Compound, Symmetry, Functional, Result, observed
rhombohedral K₆Te₅, #160, PBE, density 2.94 g cm⁻³; decomposition energy ΔEd (compound minus competing phases) 36 meV/atom; cohesive energy of the solid 2.44 eV atom⁻¹, -
Ta2Pb15S3, P-6m2, r²SCAN+rVV10, density 10.98 g cm⁻³; decomposition energy ΔEd (compound minus competing phases) 23 meV/atom; cohesive energy of the solid 3.91 eV atom⁻¹; N(EF) 0.39 per eV per atom, -
B2 MgAu, Pm-3m, r²SCAN, density 10.50 g cm⁻³; decomposition energy ΔEd (compound minus competing phases) -52 meV/atom; cohesive energy of the solid 3.18 eV atom⁻¹; N(EF) 0.27 per eV per atom, -
hexagonal U₂Ni₃Si, #194, r²SCAN, density 12.77 g cm⁻³; decomposition energy ΔEd (compound minus competing phases) 2 meV/atom; cohesive energy of the solid 5.39 eV atom⁻¹; N(EF) 0.98 per eV per atom, -
cubic europous fluoride, -, PBE, density 6.21 g cm⁻³; decomposition energy ΔEd (compound minus competing phases) -553 meV/atom; cohesive energy of the solid 5.18 eV atom⁻¹; N(EF) 0.15 per eV per atom, density = 6.495 g/cm³ (cubic)
rhombohedral YThW₂N₆, #155, r²SCAN, density 10.52 g cm⁻³; cohesive energy of the solid 6.71 eV atom⁻¹; N(EF) 0.15 per eV per atom, -
tetragonal Li₂CoS₂, #115, r²SCAN, density 2.77 g cm⁻³; cohesive energy of the solid 3.75 eV atom⁻¹, -
tetragonal BaSrTc₂O₆, #123, r²SCAN, density 6.72 g cm⁻³; cohesive energy of the solid 5.76 eV atom⁻¹, -
tetragonal CsAgCl₂, -, r²SCAN, density 4.09 g cm⁻³; decomposition energy ΔEd (compound minus competing phases) -7 meV/atom; cohesive energy of the solid 3.00 eV atom⁻¹, -
rhombohedral Ba₂Sr(PO₄)₂, #166, r²SCAN, density 4.97 g cm⁻³; cohesive energy of the solid 5.87 eV atom⁻¹, -
CuAl2-type Ta2Ni, I4/mcm, PBE, density 14.79 g cm⁻³; decomposition energy ΔEd (compound minus competing phases) -47 meV/atom; cohesive energy of the solid 7.26 eV atom⁻¹; N(EF) 1.00 per eV per atom, -
monoclinic MnFeO(AsO₄), #15, r²SCAN+U, density 4.49 g cm⁻³; decomposition energy ΔEd (compound minus competing phases) 43 meV/atom, -
monoclinic AuVO₄, #15, PBE, density 4.85 g cm⁻³; decomposition energy ΔEd (compound minus competing phases) -14 meV/atom; cohesive energy of the solid 4.88 eV atom⁻¹, -
WOs4, P21/m, r²SCAN, density 21.82 g cm⁻³; cohesive energy of the solid 8.12 eV atom⁻¹; N(EF) 0.72 per eV per atom, -
orthorhombic CaEuSc₂O₅, #63, r²SCAN, density 5.21 g cm⁻³; decomposition energy ΔEd (compound minus competing phases) 37 meV/atom; cohesive energy of the solid 6.47 eV atom⁻¹; N(EF) 0.09 per eV per atom, -
monoclinic TiMoAs₄, #8, PBE, density 7.03 g cm⁻³; decomposition energy ΔEd (compound minus competing phases) -17 meV/atom; cohesive energy of the solid 4.37 eV atom⁻¹; N(EF) 0.09 per eV per atom, -
rhombohedral Mn₂Co₄GeSi, #166, r²SCAN, density 8.29 g cm⁻³; decomposition energy ΔEd (compound minus competing phases) 2 meV/atom; cohesive energy of the solid 4.62 eV atom⁻¹; N(EF) 0.28 per eV per atom, -
rhombohedral Li₂MnNi₄Ga₃, #166, r²SCAN, density 7.09 g cm⁻³; cohesive energy of the solid 3.64 eV atom⁻¹; N(EF) 0.352 per eV per atom, -
hexagonal HfNiBe, #189, r²SCAN, density 10.42 g cm⁻³; decomposition energy ΔEd (compound minus competing phases) 31 meV/atom; cohesive energy of the solid 5.34 eV atom⁻¹; N(EF) 0.54 per eV per atom, -
tetragonal KCuTe, #129, r²SCAN+rVV10, density 4.82 g cm⁻³; cohesive energy of the solid 3.14 eV atom⁻¹, -
orthorhombic ScB₂N₃, #36, r²SCAN, density 3.45 g cm⁻³; cohesive energy of the solid 6.45 eV atom⁻¹, -
monoclinic CaMn₃O₆, #15, r²SCAN+U, density 4.56 g cm⁻³, -
tetragonal Fe₈CoGa, #83, r²SCAN, density 8.08 g cm⁻³; decomposition energy ΔEd (compound minus competing phases) 24 meV/atom; cohesive energy of the solid 4.57 eV atom⁻¹; N(EF) 0.41 per eV per atom, -
anti-CdI2-type dititanium monoxide, -, r²SCAN+rVV10, density 5.14 g cm⁻³; decomposition energy ΔEd (compound minus competing phases) 8 meV/atom; cohesive energy of the solid 6.25 eV atom⁻¹; N(EF) 0.31 per eV per atom, "density = 5 g/cm³ (hexagonal, X-ray density)"
monoclinic Cr₂TiO₈, #12, r²SCAN+U, density 3.02 g cm⁻³; decomposition energy ΔEd (compound minus competing phases) 16 meV/atom, -
rhombohedral CaMgRh₃Si, #166, r²SCAN, density 6.88 g cm⁻³; decomposition energy ΔEd (compound minus competing phases) 88 meV/atom; cohesive energy of the solid 4.79 eV atom⁻¹; N(EF) 0.46 per eV per atom, -
monoclinic TiTaO₄, #13, r²SCAN, density 7.23 g cm⁻³; decomposition energy ΔEd (compound minus competing phases) 8 meV/atom; cohesive energy of the solid 7.14 eV atom⁻¹; N(EF) 0.04 per eV per atom, -
tetragonal Ca₂FeO₃Br, #107, r²SCAN+rVV10, density 3.91 g cm⁻³; cohesive energy of the solid 5.24 eV atom⁻¹, -
tetragonal Tl₂MnGeSe₄, #121, r²SCAN+rVV10, density 6.74 g cm⁻³; decomposition energy ΔEd (compound minus competing phases) -11 meV/atom; cohesive energy of the solid 3.45 eV atom⁻¹, -
EuNbVB6, P6mm, r²SCAN, density 6.85 g cm⁻³; decomposition energy ΔEd (compound minus competing phases) 49 meV/atom; cohesive energy of the solid 6.24 eV atom⁻¹; N(EF) 0.30 per eV per atom, -
Cs2NaLiF4, C2, r²SCAN, density 3.89 g cm⁻³; decomposition energy ΔEd (compound minus competing phases) 89 meV/atom; cohesive energy of the solid 3.81 eV atom⁻¹, -
monoclinic Fe₂InCrSe₆, #12, r²SCAN, density 4.97 g cm⁻³; cohesive energy of the solid 3.54 eV atom⁻¹, -